Pnma IrSi(010) on P4mm BaTiO3(110) | r²SCAN+rVV10 with HSE06 band edges (remark: this method failed a lab check: a barrier's change between two metals on one substrate) | n-SBH 0.0329 eV | p-SBH 3.25 eV
Ca2Pt3O8 [R-3m] | a fit to the RPA's screening (on r²SCAN's bands) | screening wavenumber 1.38 Å⁻¹
SnO2-ended cubic perovskite-type BaSnO<sub>3</sub>(001)–Ir(111) interface | r²SCAN+rVV10 (remark: this method failed a lab check: a work of adhesion's change between two substrates) | work of separation 1.89 J/m^2 | metal–substrate work of adhesion W<sub>a</sub> (not exceeding 2σ_metal) 1.89 J/m^2 | wetting angle 110 deg
orthorhombic NiGe(101)/tetragonal TlInSe<sub>2</sub>(100) interface | r²SCAN+rVV10 (remark: this method failed a lab check: work of separation) | work of separation 0.990 J/m^2
W(110) (Im-3m)/tetragonal CrO<sub>2</sub>(110) interface, fit 2 | r²SCAN+rVV10 | work of separation 3.64 J/m^2 | minimum interfacial distance 1.83 Å | work function of W minus that of CrO<sub>2</sub> -1.01 eV
Pm-3m TiRe(100) on Pnna GeAsSe(001) | r²SCAN+rVV10 | minimum interfacial distance 2.42 Å | interface dipole Δ -0.368 eV
cubic Au(111)/cubic GaP(110) interface, fit 3 | r²SCAN+rVV10 | minimum interfacial distance 2.38 Å | interface dipole Δ 0.392 eV
Pt/Cd<sub>2</sub>SeTe(110) Schottky contact | r2SCAN | specific interface energy γ<sub>i</sub> 0.428 J/m^2
cubic Ni(111)/rhombohedral KNdS<sub>2</sub>(0001) interface | r²SCAN+rVV10 | minimum interfacial distance 3.18 Å | interface dipole Δ 2.59 eV
Ru on CdTe(001) | r²SCAN with HSE06 band edges (remark: this method failed a lab check: a barrier's change between two contacts on one III–V crystal; this method failed a lab check: a barrier's change between two nitrides or other such compounds on Si or Ge) | n-SBH 0.601 eV | p-SBH 0.642 eV
cubic Ge(110) covered by cubic BaZrO<sub>3</sub>(100), fit 4 | r²SCAN+rVV10 with HSE06 band edges | valence band offset E<sub>v</sub>(BaZrO<sub>3</sub>) − E<sub>v</sub>(Ge) -2.72 eV | conduction band offset E<sub>c</sub>(BaZrO<sub>3</sub>) − E<sub>c</sub>(Ge) 1.29 eV
hexagonal ScAl<sub>3</sub>C<sub>3</sub>(0001)/cubic Si(111) interface | r²SCAN+rVV10 | minimum interfacial distance 2.00 Å
cubic Cu(100)/tetragonal CaGeN<sub>2</sub>(001) interface, fit 2 | r²SCAN+rVV10 | minimum interfacial distance 1.96 Å | interface dipole Δ 0.777 eV
cubic Pd(100) deposited on trigonal SnSe<sub>2</sub>(0001) | r²SCAN+rVV10 with HSE06 band edges (remark: this method failed a lab check: a barrier's change between two metals on one substrate) | n-SBH 0.164 eV | p-SBH 1.10 eV
P-6m2 WN(0001) on Fm-3m CoSi2(111), fit 2 | r²SCAN+rVV10 | work of separation 4.88 J/m^2 | minimum interfacial distance 2.38 Å | work function of WN minus that of CoSi<sub>2</sub> 0.0293 eV
hexagonal ThNi<sub>2</sub>(10-11)/cubic Cu(100) interface, fit 3 | r²SCAN+rVV10 | work of separation 3.16 J/m^2 | minimum interfacial distance 2.37 Å | work function of ThNi<sub>2</sub> minus that of Cu -1.26 eV
La(111) on YOF(0001) (rhombohedral oxyfluoride structure) | r²SCAN+rVV10 | interlayer distance at the interface 2.50 Å
F-43m InP(110) on F-43m CdTe(110) | r²SCAN+rVV10 with HSE06 band edges | valence band offset E<sub>v</sub>(InP) − E<sub>v</sub>(CdTe) 0.107 eV | conduction band offset E<sub>c</sub>(InP) − E<sub>c</sub>(CdTe) 0.197 eV
P63/mmc Ti2AlC(0001) on R-3m RbSmO2(0001) | r²SCAN+rVV10 | minimum interfacial distance 4.14 Å | interface dipole Δ 3.12 eV
GaAs<sub>1−x</sub>Sb<sub>x</sub> (x = 0.75)/InAs, pseudomorphic on InP(001) | HSE06+SOC | conduction band offset E<sub>c</sub>(InAs) − E<sub>c</sub>(GaAs<sub>0.25</sub>Sb<sub>0.75</sub>) -0.791 eV | valence band offset E<sub>v</sub>(GaAs<sub>0.25</sub>Sb<sub>0.75</sub>) − E<sub>v</sub>(InAs) 0.476 eV | calculated E<sub>g</sub>(GaAs<sub>0.25</sub>Sb<sub>0.75</sub>) 0.634 eV | calculated E<sub>g</sub>(InAs) 0.319 eV
tetragonal Cu<sub>2</sub>CdSnS<sub>4</sub>(001)/cubic ZnS(100) interface | r²SCAN+rVV10 | work of separation 1.28 J/m^2 | minimum interfacial distance 2.25 Å | interface dipole Δ -0.674 eV
1L PtS<sub>2</sub> contacted by Ir(100) | r²SCAN+rVV10 (remark: the sheet didn't stay whole) | unrelaxed work of separation W<sub>sep</sub> 2.19 J/m^2 | equilibrium interlayer distance d<sub>eq</sub> 2.10 Å | WF of the contact 5.75 eV | E<sub>vac</sub>(with sheet) − E<sub>vac</sub>(without sheet) -0.362 eV
tetragonal ZrAl<sub>3</sub>(101)/tetragonal AlInP<sub>2</sub>(112) [zincblende (110)] interface, fit 3 | r²SCAN+rVV10 (remark: this method failed a lab check: work of separation) | work of separation 1.84 J/m^2
1L WSSe (Se side down) contacted by graphite | r²SCAN+rVV10 with HSE06 band edges (remark: this method failed a lab check: a barrier's change between two contacts, against spectra) | n-SBH 1.19 eV | p-SBH 0.742 eV